Calculated properties

BHF(ads) → BF(ads) + H(ads) on the Ir(100) surface was studied in rev-vdW-DF2 (remark: the saddle is mainly another motion than the bond's breaking), where its B-H bond length in the transition state (breaking bond) equals 1.23 angstrom, its ν_imag of the transition state (magnitude, slab frozen) equals 32 cm-1, its Bader charge on the adsorbate in the transition state (net) equals 0.06 e and its ZPE difference between transition state and initial state equals -0.01 eV.